{"compound": "BiOBr", "system": "freestanding sheet", "method": "SCAN", "ionization energy [eV]": 7.6}